First-principles data

initially bare amorphous InGaZnO4, after adsorbing 1.7 HF per nm², removal of one surface atom as H2O(g), 1.16 nm² cell by rev-vdW-DF2//r²SCAN+rVV10 (remark: not checked against measurements; a rebuilt layer, which a real surface needn't reach; an upper bound; one patch of a glass that a learned potential made) → energy cost of removal at the easiest site found, with any ligands abstracted from the surface 2.48 eV